Relaxed structures from a DFT study of P on Co's site at the basal ⟨a⟩ edge dislocation in Co (P63/mmc)

They can include metastable forms and reference structures, such as a clean host or a free molecule. Learned potentials proposed many of the starting structures, and made any amorphous part.

The defect in the dipole's cell (Co743P, net moment 1231.8 μB), relaxed in RPBE with the first 504 atoms held:
744
Lattice="39.1538 0 0 0.0682 24.4975 2.1788 0 0 8.7151" pbc="T T T"
Co 9.427 5.296 0.511
Co 12.111 5.293 0.528
Co 4.012 5.225 0.642
Co 6.728 5.303 0.561
Co 14.832 5.261 0.603
Co 19.924 0.987 0.742
Co 38.115 0.956 0.746
Co 1.569 1.085 0.725
Co 17.309 1.12 0.718
Co 4.181 1.202 0.7
Co 14.694 1.227 0.691
Co 6.795 1.272 0.68
Co 9.428 1.291 0.673
Co 12.07 1.279 0.676
Co 25.227 4.828 0.71
Co 27.77 4.785 0.712
Co 30.311 4.782 0.713
Co 32.853 4.818 0.712
Co 22.678 4.904 0.705
Co 35.397 4.888 0.71
Co 20.113 5.01 0.694
Co 37.952 4.985 0.704
Co 1.378 5.101 0.686
Co 17.511 5.135 0.667
Co 32.924 0.762 0.779
Co 35.516 0.841 0.763
Co 5.88 9.446 0.857
Co 10.704 9.447 0.927
Co 8.297 9.457 0.914
Co 13.114 9.45 0.887
Co 8.098 3.301 1.234
Co 10.758 3.294 1.22
Co 2.815 3.167 1.345
Co 16.056 3.208 1.316
Co 5.452 3.277 1.287
Co 13.414 3.287 1.257
Co 29.032 2.748 1.447
Co 23.881 2.838 1.432
Co 26.457 2.773 1.443
Co 31.605 2.765 1.446
Co 34.178 2.823 1.438
Co 21.295 2.939 1.408
Co 36.756 2.914 1.421
Co 0.197 3.033 1.391
Co 18.688 3.068 1.37
Co 26.546 6.84 1.409
Co 29.05 6.818 1.407
Co 31.555 6.834 1.409
Co 24.046 6.899 1.417
Co 34.058 6.886 1.416
Co 21.556 6.989 1.432
Co 36.555 6.968 1.428
Co 39.034 7.077 1.449
Co 33.972 10.98 1.388
Co 36.426 11.074 1.426
Co 36.335 15.195 1.408
Co 19.091 7.109 1.463
Co 2.326 7.209 1.496
Co 16.668 7.256 1.538
Co 38.873 11.199 1.466
Co 2.159 11.333 1.507
Co 16.831 11.371 1.524
Co 38.774 15.333 1.453
Co 2.073 15.455 1.482
Co 4.541 15.55 1.504
Co 7.018 15.61 1.521
Co 9.498 15.634 1.53
Co 11.977 15.621 1.527
Co 14.454 15.571 1.511
Co 4.726 7.351 1.606
Co 4.603 11.448 1.552
Co 7.053 11.51 1.598
Co 9.497 11.519 1.625
Co 11.937 11.513 1.614
Co 14.385 11.471 1.573
Co 7.105 7.394 1.748
Co 14.284 7.38 1.679
Co 9.499 7.357 1.81
Co 11.901 7.366 1.789
Co 8.084 5.301 2.708
Co 10.768 5.293 2.689
Co 13.466 5.29 2.739
Co 2.685 5.163 2.847
Co 16.184 5.202 2.819
Co 5.364 5.279 2.782
Co 31.539 8.88 2.83
Co 34.017 8.931 2.846
Co 36.408 13.135 2.837
Co 36.248 17.255 2.838
Co 36.815 0.895 2.934
Co 0.264 1.021 2.915
Co 2.875 1.147 2.892
Co 18.617 1.054 2.909
Co 5.487 1.244 2.867
Co 16.001 1.18 2.883
Co 8.109 1.286 2.854
Co 10.75 1.288 2.852
Co 13.384 1.26 2.861
Co 26.499 4.802 2.89
Co 29.041 4.779 2.891
Co 31.582 4.795 2.891
Co 34.124 4.849 2.89
Co 23.953 4.862 2.887
Co 36.673 4.933 2.886
Co 0.084 5.042 2.875
Co 21.398 4.954 2.88
Co 18.818 5.07 2.862
Co 36.488 9.019 2.867
Co 38.945 9.135 2.894
Co 19.189 9.169 2.905
Co 2.234 9.27 2.934
Co 38.848 13.268 2.879
Co 2.138 13.397 2.919
Co 38.682 17.392 2.898
Co 2 17.507 2.923
Co 4.494 17.596 2.936
Co 14.507 17.618 2.94
Co 6.996 17.656 2.944
Co 9.501 17.681 2.947
Co 12.005 17.668 2.946
Co 1.774 21.559 2.94
Co 4.356 21.657 2.92
Co 6.929 21.723 2.91
Co 12.077 21.736 2.91
Co 14.652 21.68 2.919
Co 9.502 21.751 2.907
Co 31.626 0.739 2.966
Co 34.22 0.796 2.95
Co 16.754 9.315 2.956
Co 4.665 9.403 2.997
Co 14.325 9.43 3.032
Co 4.591 13.5 2.958
Co 14.402 13.522 2.971
Co 7.047 13.562 2.987
Co 9.499 13.581 2.998
Co 11.949 13.57 2.994
Co 35.703 21.3 3.024
Co 38.328 21.434 2.974
Co 9.501 9.449 3.107
Co 7.091 9.462 3.068
Co 11.908 9.45 3.091
Co 6.774 3.299 3.437
Co 9.428 3.297 3.399
Co 12.088 3.293 3.412
Co 1.503 3.099 3.549
Co 17.375 3.14 3.523
Co 4.133 3.23 3.496
Co 14.736 3.26 3.465
Co 25.169 2.801 3.617
Co 27.744 2.755 3.625
Co 30.319 2.752 3.626
Co 32.892 2.789 3.622
Co 22.59 2.884 3.6
Co 35.466 2.864 3.609
Co 19.995 3.001 3.57
Co 38.051 2.971 3.586
Co 27.798 6.824 3.586
Co 30.302 6.821 3.586
Co 22.799 6.94 3.602
Co 25.295 6.865 3.591
Co 32.807 6.855 3.591
Co 35.308 6.923 3.6
Co 20.319 7.046 3.622
Co 37.798 7.02 3.615
Co 1.109 7.141 3.646
Co 35.2 11.022 3.585
Co 37.65 11.134 3.625
Co 37.553 15.265 3.612
Co 0.845 15.397 3.647
Co 3.142 19.59 3.646
Co 5.689 19.667 3.643
Co 8.231 19.712 3.642
Co 10.772 19.718 3.642
Co 13.314 19.685 3.644
Co 36.955 23.383 3.635
Co 0.411 23.512 3.613
Co 3.012 23.633 3.595
Co 5.606 23.722 3.579
Co 13.402 23.739 3.573
Co 15.998 23.662 3.589
Co 8.2 23.768 3.565
Co 10.802 23.773 3.561
Co 17.873 7.18 3.671
Co 3.531 7.281 3.721
Co 0.939 11.266 3.665
Co 3.38 11.396 3.708
Co 15.61 11.429 3.727
Co 3.305 15.506 3.672
Co 5.779 15.585 3.692
Co 8.258 15.627 3.706
Co 10.738 15.632 3.709
Co 13.216 15.601 3.699
Co 37.147 19.369 3.677
Co 0.583 19.487 3.654
Co 34.343 23.275 3.661
Co 15.473 7.331 3.782
Co 5.828 11.487 3.755
Co 8.277 11.519 3.794
Co 10.717 11.517 3.803
Co 13.16 11.499 3.775
Co 5.916 7.396 3.861
Co 13.095 7.382 3.925
Co 8.299 7.373 3.97
Co 10.701 7.354 3.988
Co 6.728 5.302 4.919
Co 9.427 5.296 4.868
Co 12.111 5.294 4.886
Co 14.694 1.227 5.049
Co 6.795 1.272 5.037
Co 9.428 1.291 5.031
Co 12.07 1.279 5.034
Co 1.378 5.101 5.043
Co 17.511 5.135 5.024
Co 4.011 5.226 4.999
Co 14.831 5.261 4.96
Co 32.779 8.901 5.016
Co 35.254 8.971 5.035
Co 35.186 13.076 4.993
Co 37.628 13.2 5.037
Co 32.924 0.762 5.137
Co 35.516 0.841 5.121
Co 19.924 0.987 5.099
Co 38.115 0.956 5.104
Co 1.569 1.085 5.083
Co 17.309 1.12 5.075
Co 4.181 1.202 5.058
Co 25.227 4.828 5.067
Co 27.77 4.785 5.07
Co 30.311 4.782 5.07
Co 32.853 4.818 5.07
Co 22.678 4.904 5.063
Co 35.397 4.888 5.068
Co 20.113 5.01 5.052
Co 37.952 4.985 5.061
Co 37.719 9.074 5.058
Co 1.014 9.201 5.09
Co 17.97 9.241 5.106
Co 3.45 9.34 5.14
Co 0.915 13.334 5.078
Co 3.363 13.453 5.117
Co 15.628 13.481 5.131
Co 37.459 17.326 5.054
Co 0.76 17.452 5.092
Co 3.245 17.555 5.109
Co 5.744 17.63 5.119
Co 13.257 17.647 5.123
Co 8.248 17.673 5.125
Co 10.753 17.679 5.126
Co 0.477 21.499 5.134
Co 3.067 21.612 5.108
Co 15.941 21.639 5.106
Co 5.642 21.695 5.093
Co 8.215 21.742 5.087
Co 10.789 21.749 5.087
Co 13.364 21.713 5.092
Co 5.88 9.446 5.214
Co 15.539 9.382 5.171
Co 13.114 9.45 5.245
Co 5.819 13.536 5.153
Co 8.274 13.576 5.174
Co 10.724 13.579 5.176
Co 13.175 13.552 5.164
Co 37.018 21.367 5.176
Co 10.704 9.447 5.285
Co 8.297 9.457 5.272
Co 5.452 3.278 5.645
Co 8.099 3.301 5.591
Co 10.759 3.294 5.577
Co 13.414 3.287 5.615
Co 0.197 3.033 5.748
Co 18.688 3.068 5.727
Co 2.815 3.167 5.703
Co 16.056 3.208 5.674
Co 33.972 10.98 5.746
Co 6.902 23.75 5.75
Co 9.5 23.775 5.739
Co 12.103 23.761 5.744
Co 29.031 2.748 5.805
Co 23.881 2.838 5.789
Co 26.457 2.773 5.801
Co 31.605 2.765 5.803
Co 34.178 2.823 5.795
Co 21.295 2.939 5.766
Co 36.756 2.914 5.778
Co 26.546 6.84 5.767
Co 29.05 6.818 5.765
Co 31.555 6.834 5.767
Co 24.046 6.899 5.774
Co 34.058 6.886 5.774
Co 21.556 6.989 5.789
Co 36.555 6.968 5.786
Co 19.091 7.109 5.82
Co 39.034 7.077 5.806
Co 36.426 11.074 5.784
Co 38.873 11.199 5.823
Co 36.335 15.195 5.766
Co 38.774 15.333 5.81
Co 2.073 15.455 5.839
Co 38.447 19.429 5.842
Co 1.865 19.542 5.828
Co 4.416 19.633 5.823
Co 6.96 19.694 5.821
Co 9.501 19.72 5.82
Co 12.043 19.706 5.822
Co 14.587 19.655 5.824
Co 35.649 23.324 5.827
Co 38.261 23.447 5.803
Co 1.712 23.575 5.783
Co 17.298 23.608 5.777
Co 4.309 23.683 5.766
Co 14.7 23.706 5.76
Co 2.326 7.209 5.854
Co 16.668 7.256 5.895
Co 2.159 11.333 5.865
Co 4.603 11.448 5.91
Co 16.831 11.371 5.882
Co 14.385 11.471 5.93
Co 4.541 15.55 5.861
Co 7.018 15.61 5.879
Co 9.498 15.634 5.888
Co 11.977 15.621 5.884
Co 14.454 15.571 5.869
Co 35.831 19.305 5.878
Co 4.726 7.352 5.964
Co 14.284 7.38 6.036
Co 7.053 11.51 5.956
Co 9.497 11.519 5.982
Co 11.937 11.513 5.972
Co 7.105 7.393 6.106
Co 11.901 7.366 6.147
Co 9.498 7.357 6.167
Co 10.768 5.293 7.047
Co 5.364 5.28 7.14
Co 8.084 5.301 7.065
Co 13.467 5.29 7.097
Co 2.875 1.147 7.249
Co 5.487 1.244 7.225
Co 16.001 1.18 7.24
Co 8.109 1.286 7.211
Co 10.75 1.288 7.21
Co 13.385 1.26 7.218
Co 26.499 4.802 7.247
Co 29.041 4.779 7.249
Co 31.582 4.795 7.249
Co 34.124 4.849 7.248
Co 23.953 4.862 7.244
Co 36.673 4.933 7.244
Co 0.084 5.042 7.233
Co 21.398 4.954 7.237
Co 18.818 5.07 7.22
Co 2.685 5.163 7.205
Co 16.184 5.202 7.176
Co 31.539 8.88 7.188
Co 34.017 8.931 7.204
Co 36.488 9.019 7.225
Co 36.408 13.135 7.194
Co 38.848 13.268 7.237
Co 36.248 17.255 7.195
Co 31.626 0.739 7.323
Co 34.22 0.796 7.308
Co 36.815 0.895 7.292
Co 0.264 1.021 7.273
Co 18.617 1.054 7.266
Co 38.945 9.135 7.252
Co 19.189 9.169 7.262
Co 2.234 9.27 7.291
Co 16.754 9.314 7.314
Co 2.138 13.397 7.276
Co 4.591 13.5 7.315
Co 14.402 13.522 7.328
Co 7.047 13.562 7.345
Co 38.682 17.392 7.256
Co 2 17.507 7.28
Co 4.494 17.596 7.293
Co 14.507 17.618 7.297
Co 6.996 17.656 7.302
Co 9.501 17.681 7.305
Co 12.005 17.668 7.304
Co 38.328 21.434 7.332
Co 1.774 21.558 7.298
Co 4.356 21.658 7.278
Co 6.929 21.723 7.268
Co 12.077 21.736 7.267
Co 14.652 21.68 7.276
Co 9.502 21.751 7.265
Co 4.665 9.403 7.354
Co 14.325 9.43 7.389
Co 7.091 9.461 7.426
Co 11.908 9.45 7.449
Co 9.499 13.581 7.356
Co 11.949 13.57 7.351
Co 35.703 21.3 7.382
Co 9.501 9.449 7.464
Co 6.773 3.299 7.794
Co 9.428 3.296 7.756
Co 12.088 3.293 7.769
Co 14.736 3.26 7.823
Co 19.995 3.001 7.927
Co 38.051 2.971 7.944
Co 1.503 3.099 7.906
Co 17.375 3.14 7.881
Co 4.133 3.23 7.853
Co 27.798 6.824 7.944
Co 30.302 6.821 7.944
Co 25.295 6.865 7.948
Co 32.807 6.855 7.948
Co 35.2 11.022 7.943
Co 5.605 23.722 7.937
Co 13.402 23.739 7.93
Co 15.998 23.662 7.947
Co 8.2 23.768 7.922
Co 10.802 23.773 7.919
Co 25.169 2.801 7.975
Co 27.744 2.755 7.982
Co 30.319 2.752 7.983
Co 32.892 2.789 7.979
Co 22.59 2.884 7.958
Co 35.466 2.864 7.967
Co 22.799 6.94 7.959
Co 35.308 6.923 7.958
Co 20.319 7.046 7.98
Co 37.798 7.02 7.973
Co 1.109 7.141 8.003
Co 17.873 7.18 8.028
Co 37.65 11.134 7.982
Co 0.939 11.266 8.022
Co 37.553 15.265 7.969
Co 0.845 15.397 8.005
Co 3.305 15.506 8.03
Co 5.779 15.585 8.049
Co 37.147 19.368 8.035
Co 0.583 19.487 8.012
Co 3.142 19.59 8.003
Co 5.689 19.667 8
Co 8.231 19.712 7.999
Co 10.772 19.718 8
Co 13.314 19.685 8.001
Co 34.343 23.275 8.018
Co 36.955 23.383 7.993
Co 0.411 23.512 7.971
Co 3.012 23.633 7.953
Co 3.531 7.281 8.078
Co 15.473 7.33 8.139
Co 3.38 11.396 8.066
Co 15.61 11.429 8.085
Co 5.828 11.487 8.112
Co 13.16 11.5 8.132
Co 8.258 15.627 8.063
Co 10.738 15.632 8.067
Co 13.216 15.601 8.056
Co 5.916 7.397 8.218
Co 8.276 11.519 8.152
Co 10.717 11.517 8.16
Co 8.298 7.372 8.327
Co 10.701 7.354 8.346
Co 13.095 7.382 8.282
Co 35.186 13.076 9.35
Co 32.779 8.901 9.373
Co 35.254 8.971 9.392
Co 37.719 9.074 9.416
Co 1.014 9.201 9.448
Co 37.628 13.2 9.395
Co 0.915 13.334 9.435
Co 37.459 17.326 9.411
Co 0.76 17.452 9.449
Co 5.642 21.695 9.45
Co 8.215 21.742 9.444
Co 10.789 21.749 9.444
Co 13.364 21.713 9.449
Co 17.97 9.241 9.464
Co 3.45 9.34 9.498
Co 15.539 9.382 9.529
Co 3.363 13.453 9.475
Co 5.819 13.536 9.511
Co 15.628 13.481 9.489
Co 8.274 13.576 9.531
Co 10.724 13.579 9.534
Co 13.175 13.551 9.521
Co 3.245 17.555 9.466
Co 5.744 17.63 9.477
Co 13.257 17.647 9.48
Co 8.248 17.673 9.482
Co 10.753 17.679 9.484
Co 37.018 21.367 9.533
Co 0.477 21.499 9.492
Co 3.066 21.612 9.465
Co 15.941 21.639 9.463
Co 1.712 23.575 10.14
Co 17.298 23.608 10.134
Co 4.309 23.683 10.124
Co 6.902 23.75 10.108
Co 14.7 23.706 10.117
Co 9.5 23.776 10.097
Co 12.103 23.761 10.102
Co 35.831 19.305 10.236
Co 38.447 19.429 10.2
Co 1.865 19.542 10.185
Co 4.416 19.632 10.18
Co 6.96 19.694 10.178
Co 9.501 19.72 10.178
Co 12.043 19.706 10.179
Co 14.587 19.655 10.181
Co 35.649 23.324 10.184
Co 38.261 23.447 10.16
Co 27.72 0.724 0.787
Co 30.324 0.724 0.791
Co 25.125 0.773 0.773
Co 22.53 0.862 0.758
Co 26.616 10.932 1.371
Co 29.067 10.915 1.361
Co 31.517 10.929 1.365
Co 24.161 10.993 1.403
Co 21.712 11.105 1.442
Co 24.254 15.062 1.376
Co 21.835 15.244 1.432
Co 19.271 11.239 1.482
Co 19.39 15.373 1.466
Co 16.929 15.486 1.49
Co 29.069 17.146 2.532
Co 26.659 17.119 2.572
Co 31.471 17.117 2.577
Co 29.074 12.98 2.734
Co 31.514 12.983 2.748
Co 33.855 17.122 2.707
Co 26.579 8.886 2.834
Co 29.059 8.864 2.826
Co 24.178 13.05 2.809
Co 26.631 12.986 2.759
Co 33.963 13.031 2.79
Co 24.296 17.111 2.811
Co 23.828 0.813 2.942
Co 21.226 0.925 2.928
Co 24.103 8.946 2.852
Co 21.639 9.044 2.874
Co 21.738 13.17 2.854
Co 19.301 13.306 2.895
Co 16.856 13.431 2.934
Co 21.925 17.295 2.874
Co 19.488 17.425 2.91
Co 17.008 17.534 2.929
Co 17.229 21.588 2.934
Co 26.423 0.743 2.959
Co 29.022 0.72 2.971
Co 22.444 21.329 3.009
Co 19.823 21.469 2.962
Co 25.082 21.189 3.051
Co 27.741 21.2 3.124
Co 30.405 21.198 3.125
Co 33.061 21.208 3.082
Co 27.875 15.047 3.437
Co 30.28 15.047 3.433
Co 27.842 10.919 3.541
Co 30.291 10.92 3.539
Co 25.464 15.035 3.52
Co 32.692 15.044 3.479
Co 32.744 10.95 3.553
Co 22.934 11.047 3.603
Co 25.389 10.959 3.564
Co 20.489 11.17 3.64
Co 23.029 15.149 3.599
Co 35.12 15.127 3.554
Co 20.604 15.303 3.632
Co 15.859 19.615 3.646
Co 23.83 23.286 3.647
Co 21.211 23.415 3.623
Co 18.598 23.546 3.605
Co 18.051 11.306 3.681
Co 18.157 15.431 3.659
Co 15.693 15.533 3.68
Co 34.489 19.245 3.731
Co 23.63 19.265 3.714
Co 20.993 19.402 3.671
Co 18.414 19.517 3.653
Co 26.434 23.215 3.671
Co 29.078 23.204 3.677
Co 31.721 23.217 3.675
Co 26.366 19.199 3.788
Co 29.076 19.202 3.842
Co 31.763 19.196 3.809
Co 27.88 17.132 4.711
Co 30.282 17.136 4.726
Co 25.517 17.113 4.85
Co 32.669 17.102 4.813
Co 27.854 12.974 4.918
Co 30.293 12.978 4.915
Co 32.738 12.999 4.946
Co 25.341 8.912 5.022
Co 27.819 8.87 5.007
Co 30.299 8.866 5.005
Co 22.869 8.991 5.042
Co 25.403 13.006 4.964
Co 22.963 13.104 5.017
Co 23.149 17.218 5.035
Co 35.048 17.182 4.959
Co 27.72 0.726 5.146
Co 30.323 0.722 5.15
Co 25.125 0.772 5.131
Co 22.53 0.864 5.116
Co 20.412 9.105 5.067
Co 20.524 13.237 5.055
Co 18.081 13.371 5.094
Co 20.722 17.362 5.08
Co 18.254 17.482 5.102
Co 15.761 17.579 5.114
Co 18.524 21.532 5.125
Co 34.382 21.242 5.232
Co 23.762 21.27 5.211
Co 21.128 21.406 5.16
Co 26.408 21.197 5.273
Co 29.071 21.2 5.314
Co 31.735 21.197 5.288
Co 26.677 15.024 5.645
Co 29.08 15.049 5.605
Co 31.486 15.039 5.63
Co 26.617 10.935 5.729
Co 29.068 10.914 5.717
Co 31.517 10.929 5.722
Co 24.258 15.11 5.739
Co 33.906 15.073 5.695
Co 24.161 10.998 5.761
Co 21.711 11.104 5.8
Co 19.27 11.238 5.84
Co 21.825 15.234 5.792
Co 19.385 15.369 5.826
Co 16.927 15.485 5.849
Co 19.699 19.463 5.838
Co 17.135 19.569 5.828
Co 33.033 23.239 5.848
Co 25.13 23.251 5.843
Co 22.516 23.355 5.813
Co 19.902 23.483 5.793
Co 24.978 19.227 5.919
Co 22.294 19.343 5.858
Co 27.755 23.205 5.856
Co 30.403 23.207 5.855
Co 27.728 19.2 5.994
Co 30.413 19.2 6.014
Co 33.127 19.204 5.951
Co 26.742 17.094 6.912
Co 29.102 17.143 6.896
Co 31.485 17.116 6.939
Co 26.629 12.993 7.118
Co 29.074 12.971 7.09
Co 31.515 12.981 7.105
Co 33.964 13.03 7.148
Co 33.859 17.121 7.067
Co 24.103 8.946 7.209
Co 26.58 8.886 7.192
Co 29.059 8.864 7.183
Co 21.639 9.044 7.232
Co 24.186 13.06 7.168
Co 21.744 13.17 7.215
Co 24.385 17.178 7.161
Co 21.959 17.297 7.238
Co 26.422 0.744 7.318
Co 29.022 0.717 7.327
Co 23.829 0.811 7.303
Co 21.228 0.924 7.288
Co 19.304 13.305 7.254
Co 16.857 13.431 7.292
Co 19.499 17.426 7.272
Co 17.011 17.534 7.288
Co 19.822 21.472 7.32
Co 17.229 21.588 7.292
Co 25.089 21.217 7.422
Co 33.06 21.208 7.44
Co 22.438 21.348 7.361
Co 27.719 21.174 7.482
Co 30.402 21.195 7.487
Co 27.896 15.026 7.794
Co 30.29 15.043 7.79
Co 32.696 15.043 7.839
Co 27.842 10.922 7.899
Co 30.292 10.917 7.897
Co 32.745 10.949 7.911
Co 25.389 10.955 7.919
Co 25.478 15.047 7.875
Co 35.122 15.127 7.913
Co 23.042 15.166 7.939
Co 22.938 11.049 7.958
Co 20.491 11.169 7.999
Co 18.051 11.306 8.039
Co 20.61 15.306 7.99
Co 18.161 15.431 8.016
Co 15.694 15.533 8.038
Co 23.585 19.311 8.047
Co 20.987 19.405 8.028
Co 18.414 19.517 8.01
Co 15.859 19.614 8.004
Co 26.441 23.219 8.03
Co 29.074 23.197 8.031
Co 31.719 23.216 8.031
Co 23.824 23.289 8.01
Co 21.206 23.419 7.984
Co 18.597 23.547 7.964
Co 34.489 19.246 8.088
Co 26.323 19.146 8.155
Co 29.045 19.195 8.198
Co 31.762 19.197 8.166
Co 27.837 17.133 9.086
Co 30.25 17.132 9.084
P 25.518 17.042 9.217
Co 32.656 17.102 9.172
Co 25.405 12.998 9.318
Co 27.854 12.976 9.282
Co 30.291 12.978 9.273
Co 32.737 12.999 9.304
Co 35.044 17.183 9.317
Co 25.341 8.909 9.379
Co 27.82 8.87 9.364
Co 30.299 8.867 9.363
Co 22.869 8.991 9.398
Co 20.412 9.104 9.425
Co 22.958 13.104 9.37
Co 20.524 13.242 9.414
Co 23.215 17.235 9.367
Co 20.753 17.364 9.431
Co 18.081 13.372 9.451
Co 18.261 17.483 9.457
Co 15.762 17.579 9.471
Co 21.134 21.401 9.52
Co 18.526 21.531 9.483
Co 26.402 21.173 9.63
Co 31.738 21.199 9.644
Co 34.383 21.243 9.59
Co 23.775 21.254 9.58
Co 29.077 21.2 9.665
Co 26.669 15.008 10.005
Co 31.484 15.04 9.988
Co 29.077 15.053 9.965
Co 33.904 15.073 10.052
Co 22.306 19.333 10.224
Co 19.703 19.459 10.196
Co 17.136 19.568 10.185
Co 25.136 23.246 10.197
Co 27.753 23.199 10.21
Co 30.402 23.208 10.212
Co 33.034 23.24 10.206
Co 22.52 23.344 10.172
Co 19.903 23.481 10.151
Co 25.001 19.12 10.263
Co 33.126 19.205 10.307
Co 27.747 19.213 10.37
Co 30.422 19.2 10.362
